Q: What does r2SCAN give for Ta at an interstitial site (Ta<sub>i</sub>) in hexagonal niobium diboride (No. 191)?
A: The Ta Bader charge is 0.90 e, the local magnetic moment on Ta is 0 μB, the relaxation volume is 30.0 Å³, the nearest Ta–B separation is 2.23 Å and the nearest Ta–Nb separation is 2.56 Å.

Q: What does r2SCAN give for a complex of Mo-site Ta and S-site O (TaMo–OS) in 2H-molybdenum disulfide (2H polytype, at the measured lattice, charge -1, atom: Ta with 1 O at 2.06 Å and 5 S at 2.44 to 2.45 Å, part of the defect)?
A: The Ta Bader charge q (ground state) is 1.88 e.

Task: estimate the r2SCAN on r2SCAN+rVV10 geometries result for a surface Ta atom (bonded to H and 10 Ta, and to Si of the adsorbate; 0.1 Å above the adsorbate-free surface's top heavy atom; Ta-Ta 2.85 to 3.37 Å, Ta-adsorbate Si 2.93 Å; one of 2 alike) beside reacted Si2H6 (split into H2Si2 (on Ta) and 4 × H (on Ta)) on bare Ta(110) (coverage 0.81 per nm²) (remark: other products may be lower).
Answer: ground-state q<sub>Bader</sub>(Ta) 0.22 e, atoms-in-molecules (AIM) charge on Ta with the core vacancy present and its charge counted -0.49 e and full span of initial-state Ta 4f7/2 XPS shifts within the set of like atoms (highest − lowest) 0.11 eV

Task: estimate the r2SCAN on r2SCAN+rVV10 geometries result for a surface Ta atom (bonded to 5 N, and to Cl of the adsorbate; 0.5 Å below the adsorbate-free surface's top heavy atom) beside adsorbed atomic Cl on clean, distorted cubic TaN(100) surface (adsorbed at an areal density of 0.65/nm²) (remark: the thin slab distorts; the surface is metastable, as it has a lower form).
Answer: ground-state q<sub>Bader</sub>(Ta) 1.99 e and atoms-in-molecules (AIM) charge on Ta with the core vacancy present and its charge counted 1.48 e

Q: What does r2SCAN give for interstitial Ta in amorphous Zr<sub>41</sub>Si<sub>11</sub>N<sub>48</sub> (seeded in the largest open-volume sites and relaxed, site-averaged) (remark: a learned potential made the glass)?
A: The atoms-in-molecules (AIM) charge on Ta at the saddle of the easiest diffusion jump is 1.50 e, the volume assigned to tantalum by Bader partitioning at the transition state of the lowest-activation-energy hop is 15.8 Å³, the m_Ta at the transition state (TS) of the lowest-barrier hop is 0.1 μB and the nearest-neighbour distance of Ta at the saddle point of the lowest-barrier hop is 2.04 Å.

Task: estimate the r2SCAN on r2SCAN+rVV10 geometries result for a Ta atom (in C8H24N4Ta; bonded to 4 N, and to 3 O of the surface) of the adsorbed product of the step O-H* + Ta(NMe2)5 → O-Ta(NMe2)4* + HNMe2 on OH-terminated m-HfO<sub>2</sub>(001) (7.6 bridging OH nm⁻²) (adsorbed at an areal density of 0.95/nm²) (remark: the product may have lower forms).
Answer: ground-state q<sub>Bader</sub>(Ta) 2.71 e, atoms-in-molecules (AIM) charge on Ta with the core vacancy present and its charge counted 2.43 e and Bader electrons gained by the adsorbate upon core-hole creation (overestimates the charge transfer) 0.39

Task: estimate the r2SCAN result for vacancy-assisted Ta migration in cubic niobium carbide (No. 225) (Nb-site substitutional–vacancy pair, vacancy also on the Nb site).
Answer: tantalum Bader net charge in the minimum-energy state 2.06 e, magnetic moment of the tantalum atom in the minimum-energy configuration 0 μB, defect relaxation volume in the ground state -3.4 Å³ and closest Ta-C contact in the lowest-energy structure 2.18 Å

Task: estimate the r2SCAN result for a Ta atom (bonded to 4 O at 1.72 to 1.94 Å; 3.0 Å into the amorphous Ta2O5 from the electrode's outer plane) in a stack of amorphous Ta2O5 between TiN(001) electrodes (remark: one small model of the interface).
Answer: q<sub>Bader</sub>(Ta) in the ground state 2.81 e and occupancy gain of the atom carrying the core hole (states within about ±1 eV of E<sub>F</sub>) 0.49

Q: What does r2SCAN on r2SCAN+rVV10 geometries give for a Ta atom (in C8H24N4Ta; bonded to 4 N, and to N of the surface) of reacted Ta(NMe2)5 (split into C8H24N4Ta (on Al and N) and C2H6N (on Al)) on bare AlN(10-10) (coverage 0.59 per nm²) (remark: other products may be lower; less sure, as electrons probably drifted into a level that the hole pulls down)?
A: The atoms-in-molecules (AIM) charge on Ta with the core vacancy present and its charge counted is 2.20 e and the Bader electrons gained by the adsorbate upon core-hole creation (overestimates the charge transfer) is 0.57.

Task: estimate the r2SCAN on r2SCAN+rVV10 geometries result for a Ta atom (bonded to 5 Cl, and to Ge of the surface) of intact adsorbed TaCl5 on clean p(2×2)-reconstructed Si<sub>0.5</sub>Ge<sub>0.5</sub>(100) surface with asymmetric dimers (adsorbed at an areal density of 0.82/nm²) (remark: one random arrangement of the alloy; partly dissociated, with a bond stretched by over 18%; less sure, as electrons probably drifted into a level that the hole pulls down).
Answer: atoms-in-molecules (AIM) charge on Ta with the core vacancy present and its charge counted 1.82 e and Bader electrons gained by the adsorbate upon core-hole creation (overestimates the charge transfer) 0.79

Q: What does r2SCAN on r2SCAN+rVV10 geometries give for a Ta atom (bonded to 5 Cl, and to 3 Co of the surface) of intact adsorbed TaCl5 on clean (0001) surface of cobalt (adsorbed at an areal density of 1.19/nm²)?
A: The ground-state q<sub>Bader</sub>(Ta) is 1.98 e, the atoms-in-molecules (AIM) charge on Ta with the core vacancy present and its charge counted is 1.48 e, the ground-state spin moment on the tantalum atom is -0.55 μB, the on-site spin magnetic moment μ<sub>s</sub> of Ta (XPS final state, with core hole) is -1.43 μB and the Bader electrons gained by the adsorbate upon core-hole creation (overestimates the charge transfer) is 1.26.

Task: estimate the r2SCAN on r2SCAN+rVV10 geometries result for a Ta atom (in C8H20N2OTa; bonded to 2 N and O, and to 2 O of the surface) of the adsorbed product of the step O-Ta(NtBu)(NEt2)2* + H2O → O-Ta(NtBu)(NEt2)(OH)* + HNEt2 (earlier: Ta(NtBu)(NEt2)3 binds at O-H and loses NEt2 as HNEt2) on hydroxylated hexagonal La<sub>2</sub>O<sub>3</sub>(0001) surface at a coverage of 10.0 OH nm⁻² (adsorbed at an areal density of 0.83/nm²) (remark: one of several forms of this termination; the surface is metastable, as it has a lower form; the product may have lower forms; a little less sure, as it converged slowly).
Answer: atoms-in-molecules (AIM) charge on Ta with the core vacancy present and its charge counted 2.42 e and Bader electrons gained by the adsorbate upon core-hole creation (overestimates the charge transfer) 0.37